Nb at the bcc Mo Σ9 (221)[1-10] symmetric tilt GB (substituting for Mo 2.7 Å from the boundary plane, one solute atom per 0.89 nm²) was studied in r2SCAN meta-GGA (remark: this method missed its lab check), where its segregation energy relative to a substitutional site in bulk Mo (negative = favorable segregation) equals 0.00 eV.